| crystal | space group | system | functional | remark | result |
|---|---|---|---|---|---|
| ordered CdS0.25Se0.75 (010) surface | C2/m | 3.9 Å thick film | r²SCAN | - | calculated smallest valence-to-conduction band gap at the same k-point 1.339 eV |
| GeO8Zr3 | I-42m | Co-for-Ge substitution, sublattice concentration 1/4 | HSE06 | doubtful: two programs disagree under PBEsol | substitution energy E_sub 3.6 eV |
| tetragonal AgCl2Cs (001) surface | - | 9.7 Å thick film | HSEsol | - | conduction band minimum below the vacuum level 2.4 eV |
| Ti4CrPd3 | P4/mmm | (110) surface, 4.1 Å film | PBEsol | - | near-Fermi-level density of states (DOS, window half-width ≈ 0.2 eV) 1.489 states/eV per atom; spin polarization around the Fermi energy 10.70 %; maximum site-projected spin moment 0.517 Bohr magnetons |
| ordered Ta1.75Nb0.25N | P3m1 | - | HSE06 | - | near-Fermi-level density of states (DOS, window half-width ≈ 0.4 eV) 0.335 states/eV per atom |
| Ca2Ge3Pd6 (10-10) surface | P-62m | 6.3 Å thick film | WC | - | electron work function 3.2 eV |
| Ag4Se4Ti | I-42m | Hf-for-Ti substitution, sublattice concentration 1/4 | r²SCAN | - | length of lattice vector a 6.235 angstrom; lattice parameter c 11.67 angstrom; average distance from the dopant site to its 4 nearest neighbors 2.538 angstrom; atomic volume change ΔΩ/Ω_0 1.166 % |
| TiTaWRu | P4mm | (110) surface, 13.3 Å film | r²SCAN | - | electron work function 4.6 eV |